formula & system & functional & remark & transition level above valence band of amorphous ZrO2 (+3/+2) [eV] & transition level above valence band of amorphous ZrO2 (+2/+1) [eV] \\
\hline
oxygen vacancy with incorporated hydrogen near the interface between amorphous ZrO2 and the amorphous Al2O3 beneath it & depth in a-ZrO2 = 1.8 Å, relative to interface 1 & TASK & one site in one model; a metastable level in HSE06; the passivant doesn't stay bonded at the defect; its depth differs with its charge; the same calculation in HSE06 missed its lab check & 3.69 & 0.99 \\